{"formula": "orthorhombic Ni2Ge", "xc": "phonons alone in r2SCAN, at 300 K", "electron mean free path λ at 300 K (r2SCAN) [nm]": 6.4}
{"formula": "tetragonal CaIrSi3", "sg": "I4mm", "xc": "phonons alone in r2SCAN, at 300 K", "electron mean free path λ at 300 K (r2SCAN) [nm]": 5.2}
{"formula": "monoclinic ScHf5N5", "sg": "C2/m", "xc": "phonons alone in r2SCAN, at 300 K", "electron mean free path λ at 300 K (r2SCAN) [nm]": 5.6}
{"formula": "Y5HfN5", "sg": "C2/m", "xc": "phonons alone in r2SCAN, at 300 K", "electron mean free path λ at 300 K (r2SCAN) [nm]": 6.4}
{"formula": "NdTh2As3", "sg": "Immm", "xc": "phonons alone in r2SCAN, at 300 K", "electron mean free path λ at 300 K (r2SCAN) [nm]": 9.4}
{"formula": "hexagonal Zr5Pb3Sn", "sg": "P6_3/mcm", "xc": "phonons alone in r2SCAN, at 300 K", "electron mean free path λ at 300 K (r2SCAN) [nm]": 5.0}
{"formula": "orthorhombic Sc5Pd4Si6", "sg": "Immm", "xc": "phonons alone in r2SCAN, at 300 K", "electron mean free path λ at 300 K (r2SCAN) [nm]": 7.5}
{"formula": "monoclinic Hf6C5", "sg": "C2/m", "xc": "phonons alone in r2SCAN, at 300 K", "electron mean free path λ at 300 K (r2SCAN) [nm]": 12.8}
{"formula": "monoclinic Sc5Se6", "sg": "C2/m", "xc": "phonons alone in r2SCAN, at 300 K", "electron mean free path λ at 300 K (r2SCAN) [nm]": 5.0}
{"formula": "Ho11Ni4Al9", "sg": "Cmmm", "xc": "phonons alone in r2SCAN, at 300 K", "electron mean free path λ at 300 K (r2SCAN) [nm]": 5.2}
{"formula": "B2 ScIr", "xc": "phonons alone in r2SCAN, at 300 K", "electron mean free path λ at 300 K (r2SCAN) [nm]": 109.4}
{"formula": "trigonal Sr6CuAg", "sg": "P-31c", "xc": "phonons alone in r2SCAN, at 300 K", "electron mean free path λ at 300 K (r2SCAN) [nm]": 8.2}
{"formula": "orthorhombic HoPtSi", "sg": "Pnma", "xc": "phonons alone in r2SCAN, at 300 K", "electron mean free path λ at 300 K (r2SCAN) [nm]": 6.3}
{"formula": "Tb5As4S", "sg": "I4/m", "xc": "phonons alone in r2SCAN, at 300 K", "electron mean free path λ at 300 K (r2SCAN) [nm]": 16.3}
{"formula": "Ho4BBr5", "sg": "C2/m", "xc": "phonons alone in r2SCAN, at 300 K", "electron mean free path λ at 300 K (r2SCAN) [nm]": 4.8}
{"formula": "orthorhombic Sc4AsTe3", "sg": "Cmmm", "xc": "phonons alone in r2SCAN, at 300 K", "electron mean free path λ at 300 K (r2SCAN) [nm]": 5.4}
{"formula": "HfTi4N4", "sg": "C2/m", "xc": "phonons alone in r2SCAN, at 300 K", "electron mean free path λ at 300 K (r2SCAN) [nm]": 2.6}
{"formula": "orthorhombic Tb2Ni3Si5", "sg": "Ibam", "xc": "phonons alone in r2SCAN, at 300 K", "electron mean free path λ at 300 K (r2SCAN) [nm]": 11.5}
{"formula": "YAl2Si2", "sg": "P-3m1", "xc": "phonons alone in r2SCAN, at 300 K", "electron mean free path λ at 300 K (r2SCAN) [nm]": 12.1}
{"formula": "hexagonal CaNi6Si4", "sg": "P-6m2", "xc": "phonons alone in r2SCAN, at 300 K", "electron mean free path λ at 300 K (r2SCAN) [nm]": 7.2}
{"formula": "orthorhombic Dy4Ni3Ir", "sg": "Pmm2", "xc": "phonons alone in r2SCAN, at 300 K", "electron mean free path λ at 300 K (r2SCAN) [nm]": 4.6}
{"formula": "cubic Th4GeAs3", "sg": "Pm-3m", "xc": "phonons alone in r2SCAN, at 300 K", "electron mean free path λ at 300 K (r2SCAN) [nm]": 8.8}
{"formula": "La4Pt3", "sg": "R-3c", "xc": "phonons alone in r2SCAN, at 300 K", "electron mean free path λ at 300 K (r2SCAN) [nm]": 2.0}
{"formula": "tetragonal Ho4HfIr5", "sg": "P4/mmm", "xc": "phonons alone in r2SCAN, at 300 K", "electron mean free path λ at 300 K (r2SCAN) [nm]": 23.9}
{"formula": "orthorhombic Sc3P2S", "sg": "Immm", "xc": "phonons alone in r2SCAN, at 300 K", "electron mean free path λ at 300 K (r2SCAN) [nm]": 13.4}
{"formula": "rhombohedral Sn4P3", "sg": "R-3m", "xc": "phonons alone in r2SCAN, at 300 K", "electron mean free path λ at 300 K (r2SCAN) [nm]": 9.8}
{"formula": "monoclinic Ho2Ir2Si", "sg": "C2/c", "xc": "phonons alone in r2SCAN, at 300 K", "electron mean free path λ at 300 K (r2SCAN) [nm]": 2.2}
{"formula": "rhombohedral HfZrN2", "sg": "R-3m", "xc": "phonons alone in r2SCAN, at 300 K", "electron mean free path λ at 300 K (r2SCAN) [nm]": 4.3}
{"formula": "hexagonal V2ZnC", "sg": "P6_3/mmc", "xc": "phonons alone in r2SCAN, at 300 K", "electron mean free path λ at 300 K (r2SCAN) [nm]": 5.6}
{"formula": "Ho3Ni6Al2", "sg": "Im-3m", "xc": "phonons alone in r2SCAN, at 300 K", "electron mean free path λ at 300 K (r2SCAN) [nm]": 5.6}
{"formula": "monoclinic Nb2O3", "sg": "C2/c", "xc": "phonons alone in r2SCAN, at 300 K", "electron mean free path λ at 300 K (r2SCAN) [nm]": 5.4}
{"formula": "orthorhombic TmNiGe", "sg": "Pnma", "xc": "phonons alone in r2SCAN, at 300 K", "electron mean free path λ at 300 K (r2SCAN) [nm]": 5.5}